{"compound": "orthorhombic Pca2_1 Hf₀.₅Zr₀.₅O₂ doped with Ge on 3.12% of the cation sites, with uncompensated vacancies on 3.12% of the O sites", "system": "fully relaxed, single Zr₁₆Hf₁₅GeO₆₂ SQS", "method": "HSE06 on r²SCAN+rVV10 geometries", "remark": "not checked against measurements", "computed electronic band gap (counting any defect levels) [eV]": 2.76}
{"compound": "dried non-crystalline SiO₂ with strained, surface-exposed Si and free OH at an areal density of 1.4 nm⁻²", "system": "C atom (bonded to 2 N, and to Si of the surface) of intact adsorbed 1,3-dimethylimidazol-2-ylidene, areal coverage of 0.69 per square nanometer", "method": "r²SCAN on r²SCAN+rVV10 geometries", "remark": "one small patch, and a learned potential made the glass; the surface is metastable, as it has a lower form", "atoms-in-molecules (AIM) charge on C in the ground state [e]": 0.61, "atoms-in-molecules (AIM) charge on C with the core vacancy present and its charge counted [e]": -0.24, "adsorbate's uptake of Bader electrons in response to core ionisation (overstates the charge transfer)": 0.16}
{"compound": "Si3≡C• dangling bond near the SiO₂/4H-SiC polar-face interfaces, model 2", "system": "0.8 Å into the 4H-SiC from interface 2, the C face, (000-1), of 4H-SiC against SiO2, total charge 0, reaction: C• + H2 → C-H + H", "method": "RPBE", "remark": "one path at one site in one model; the same calculation in HSE06 missed its lab check", "relative energy of the initial state (zero: separated neutral dangling bond and H₂ gas molecule) [eV]": 0.31, "relative energy of the transition state (zero: separated neutral dangling bond and H₂ gas molecule) [eV]": 1.30, "formation energy of the final state from the neutral dangling bond and gas-phase H₂ [eV]": 0.55, "reaction energy for infinitely separated reactants and products [eV]": 0.47}
{"compound": "wurtzite AlN", "space_group": "P63mc", "system": "N on Al's site, net spin 0 μB at charge 0 and 1 μB at charge -1, in a metastable form at charge -1", "method": "HISS", "remark": "a lower electronic state was found; one vibration describes it poorly; such barriers missed their lab check, and real ones can be far lower", "classical e⁻ capture barrier (CCD curve crossing, q_initial = 0) [eV]": 0.05, "Marcus barrier for electron capture in charge state 0 [eV]": 0.09}